compound & functional & valence offset (film less substrate) [eV] & conduction offset (film less substrate) [eV] \\
\hline
cubic GaSb(110)/cubic PbS(110) heterointerface, fit 3 & r2SCAN+rVV10 with HSE06 band edges & 0.726 & 0.897 \\